Simulation summary

DFT-PBEsol predicts that trigonal Ba₃SrNb₂O₉ (P3̄m1, trigonal) (ε = +3% along [112̄0], all other strain components zero) has a total energy per atom referenced to zero strain of 7.990 meV atom⁻¹ and an axial stress under uniaxial loading (tensile positive) of 5.333 GPa.
MACE-MPA-0 (machine-learned potential) gives trigonal LaScNi₂Sn₂ (P3̄m1, trigonal) (+1.5% [112̄0]/[0001] shear strain) a total energy per atom referenced to zero strain of 0.586 meV atom⁻¹ and a shear stress σs of 0.590 GPa.
DFT-PBEsol gives β-Bi₂Ti₄O₁₁ ((001) in-plane biaxial strain of +2%, no out-of-plane cell relaxation) a total energy per atom referenced to zero strain of 10.50 meV atom⁻¹ and a half-trace of the in-plane stress tensor (compression negative) of 6.609 GPa.
rVV10 gives Sn2HfSiO6 (R3) (-3% biaxial strain in the (0001) plane) a total energy per atom referenced to zero strain of 21.49 meV atom⁻¹ and a half-trace of the in-plane stress tensor (compression negative) of -7.523 GPa.
DFT-PBEsol gives M-type LuTaO₄ (C2/c, monoclinic) ((001) in-plane biaxial strain of -2.4%, no out-of-plane cell relaxation) a total energy per atom referenced to zero strain of 17.27 meV atom⁻¹ and a half-trace of the in-plane stress tensor (compression negative) of -10.48 GPa.
PET-MAD-S 1.6+D3(BJ) (machine-learned potential) gives delafossite YCuO₂ (R3̄m, rhombohedral) (uniaxial strain ε = +1% along [112̄0]) a total energy per atom referenced to zero strain of 0.713 meV atom⁻¹ and an axial stress under uniaxial loading (tensile positive) of 1.516 GPa.
DFT-PBEsol predicts that tetragonal Al₃BN₂P₂ (P4̄m2, tetragonal) ((001) biaxial strain, ε = +0.8%) has a total energy per atom referenced to zero strain of 1.107 meV atom⁻¹ and a half-trace of the in-plane stress tensor (compression negative) of 1.712 GPa.
PET-OMat-S (machine-learned potential) predicts that tetragonal ScAl₂N₃ (I4̄m2, tetragonal) (uniaxial strain ε = -2.25% along [100]) has a total energy per atom referenced to zero strain of 4.859 meV atom⁻¹ and an axial stress under uniaxial loading (tensile positive) of -5.878 GPa.
DFT (r2SCAN) predicts that MgGeP2 (I-42d) (+1.5% shear strain between [100] and [001]) has a total energy per atom referenced to zero strain of 0.785 meV atom⁻¹ and a shear stress σs of 0.760 GPa.
SCAN predicts that rock-salt KF ((111) in-plane biaxial strain of +1.6%, no out-of-plane cell relaxation) has a total energy per atom referenced to zero strain of 1.677 meV atom⁻¹ and a half-trace of the in-plane stress tensor (compression negative) of 1.243 GPa.
DFT (LDA) predicts that TaP (I41md) (-1.6% biaxial strain in the (001) plane) has a total energy per atom referenced to zero strain of 10.61 meV atom⁻¹ and a half-trace of the in-plane stress tensor (compression negative) of -6.818 GPa.
MACE-MPA-0 (machine-learned potential) gives cubic MnCo₂Ge (Fm3̄m, cubic) (ε = +1.6% along [111], all other strain components zero) a total energy per atom referenced to zero strain of 3.276 meV atom⁻¹ and an axial stress under uniaxial loading (tensile positive) of 5.392 GPa.